Formula, Space group, Case, Method, Remark, Energy relative to the P2/m order [meV/atom]
orthorhombic Sc3InN4, "Cmmm, #65", -, LDA, doubtful: it includes the strain energy of another functional's geometry, 2.168
monoclinic YSc2N3, "C2/m, #12", -, PBE, -, -15.51
monoclinic MgZn2O3, "P21/m, #11", -, r2SCAN+rVV10, doubtful: it includes the strain energy of another functional's geometry, 0.457
orthorhombic Y2GaAlN4, "Cmmm, #65", -, PBEsol, -, 117.5
orthorhombic ScInAl2N4, "Imma, #74", "Imma configuration, 46% heteroatomic pairs", PBEsol, -, 1.268
trigonal NaLi2F3, "P-3m1, #164", -, PBE+D4, doubtful: it includes the strain energy of another functional's geometry, -21.45
orthorhombic TaNbO5, "Amm2, #38", -, HSE06, doubtful: it includes the strain energy of another functional's geometry, -1.039
TaNbW2, C2/m, C2/m order with 44% unlike pairs, SCAN, doubtful: it includes the strain energy of another functional's geometry, -2.463
Pt2SSe3, Pm, Pm order with 42% unlike pairs, SevenNet-l3i5 (machine-learned potential), doubtful: it includes the strain energy of another functional's geometry, 0.872
monoclinic Ge3SiO8, "C2/m, #12", -, rigid-ion Morse (force field), -, 0.947
monoclinic HfTa2C3, "P21/m, #11", -, optB88-vdW, doubtful: it includes the strain energy of another functional's geometry, -9.369
Pb2SnSe3, Cmcm, -, PET-OMAD-S (machine-learned potential), -, -0.628
monoclinic W3Mo, "C2/m, #12", ordered R-3m structure, PET-OMAD-S (machine-learned potential), -, 0.092
orthorhombic Hf2TaNbC4, "Imma, #74", "Imma configuration, 46% heteroatomic pairs", PBEsol, doubtful: it includes the strain energy of another functional's geometry, -0.169
monoclinic BiSbTe3, "P21/m, #11", -, HSE06, doubtful: it includes the strain energy of another functional's geometry, -2.696
monoclinic Hf2VN3, "P21/m, #11", -, TPSS, doubtful: it includes the strain energy of another functional's geometry, 8.455
ScInN2, P4/mmm, -, PET-MAD-S 1.6 (machine-learned potential), -, 18.15
SnSi3O8, C2/m, Cm order, r2SCAN+D3(BJ), doubtful: it includes the strain energy of another functional's geometry, -9.223
monoclinic Sn2S3Se, "Cm, #8", ordered Cm structure, r2SCAN+rVV10, doubtful: it includes the strain energy of another functional's geometry, 0.114
monoclinic NbMo3, "C2/m, #12", ordered R-3m structure, SevenNet-0 (machine-learned potential), -, 8.743